Simulation summary

## C10H7ClN4 (space group P-1)
r²SCAN+rVV10 results
m_e* at 14° from b: 3.0 m₀
effective mass of electrons at an angle of 7° to [10−1]: 5.2 m₀
effective mass of electrons at an angle of 14° to [1−11]: 12 m₀

## Cs2Rb2CdP2 (space group R-3m)
r²SCAN+rVV10 shifted to the HSE06 gap results
refractive index n (λ → ∞): 2.27
electronic dielectric constant: 5.16
RI at 589 nm: 2.73
birefringence Δn at long wavelengths: 0.369
birefringence at 589 nm: 0.661
photon energy at which the direct absorption coefficient reaches 1 μm⁻¹: 2.26 eV